Calculated properties

orthorhombic AgZn2GaS4 (Pmn21), same cell size and shape as AgCd2GaS4
functional: PBEsol+D3(BJ)
theoretical band gap: 1.07 eV

rhombohedral In2CTe (R3m), +2% (0001) biaxial strain
functional: GGA-PBE
theoretical band gap: 0.00 eV

trigonal CoNi2Si6 (P-3m1)
functional: GGA-PBE
theoretical band gap: 0.00 eV

orthorhombic GeHfO4 (Cmmm), uniaxial [001] strain of -2.4%, laterally clamped
functional: HSE06@PBE
theoretical band gap: 3.38 eV

rhombohedral Li2TaNbO6 (R3), +1.2% (0001) biaxial strain
functional: HSE
theoretical band gap: 4.98 eV

rhombohedral GaBAsP (R3m), +1.5% [1-100] uniaxial strain
functional: LDA
theoretical band gap: 0.56 eV

hexagonal NbMo2CN2 (P-6m2)
functional: LDA
theoretical band gap: 0.00 eV

rutile-type ZnF2
functional: GW (G0W0@PBE)
theoretical band gap: 6.85 eV
experiment: band gap 7.0 eV

hexagonal ordered W0.5Mo0.5Te2 (P-6m2), under biaxial strain of -2.25% in the (0001) plane, other dimensions fixed
functional: GLLB-SC
theoretical band gap: 0.94 eV

InAl2N3 (Cmc21)
functional: HSE06@PBE
theoretical band gap: 3.31 eV

orthorhombic ZnSiO3 (Ibam), +0.75% [100] uniaxial strain
functional: GGA-PBE
theoretical band gap: 3.53 eV

monoclinic ordered Hf0.75Zr0.25Se2 (C2/m), -1.6% (100) biaxial strain
functional: PBE+D3(BJ)
theoretical band gap: 0.00 eV

clausthalite (PbSe)
functional: GW (G0W0@LDA)
theoretical band gap: 0.43 eV
experiment: band gap 0.27 eV (approximate)

chalcopyrite CuGaSe2, -1.5% (001) biaxial strain
functional: HSE
theoretical band gap: 1.20 eV
experiment: unstrained CuGaSe2 (I-42d): band gap 1.68 eV (bulk)

rhombohedral Ga2AlInO6 (R3), -3% (0001) biaxial strain
functional: HSE06@PBE
theoretical band gap: 4.40 eV

tetragonal CaSrZr2O6 (P4/mmm)
functional: GGA-PBE
theoretical band gap: 3.30 eV